{"compound": "Fe2Co3Ni3", "space_group": "No. 115", "system": "under biaxial strain of -3% in the (001) plane", "method": "DFT (PBE)", "density of states N(E) averaged over approximately EF ± 0.2 eV [states/eV per atom]": 0.856, "spin polarization P close to the Fermi level [%]": -59.14, "largest single-site spin moment (m_max) [μB]": 2.727, "energy difference ΔE with respect to the unstrained lattice [meV atom⁻¹]": 17.50, "mean in-plane stress (negative in compression) [GPa]": -8.609}
{"compound": "ScYAl2O6", "space_group": "P-3m1", "method": "optB88-vdW", "orientationally averaged effective hole mass (harmonic average) [m_0]": 1.188}
{"compound": "CdFe2B2O7", "space_group": "No. 167", "method": "DFT (r2SCAN)", "magnetic moment per atom [μ_B/atom]": 0.00}
{"compound": "FeCoPdNi", "space_group": "No. 47", "system": "-1% uniaxial deformation along [100]", "method": "DFT (PBEsol)", "distance from Fe to its farthest first-shell neighbor [Å]": 2.582, "⟨ε⊥⟩ [%]": 0.400}